Computed values

Calculations on adsorbate-free Mo(100) (lateral cell area of 0.79 nm²) with RPBE//r²SCAN+rVV10 (remark: r2SCAN+rVV10's magnetism here may be an artefact) yield a work function Φ of 3.91 eV.